wurtzite magnesium telluride; WC; wavenumber of the lowest-lying optical phonon at the Brillouin zone centre (negative if imaginary): 35.90 1/cm
Zr4TeSe3 (I4mm, #107); RPA@r2SCAN; energy relative to the composition-weighted average of ZrTe and ZrSe in their P4/nmm forms: 30.43 meV atom⁻¹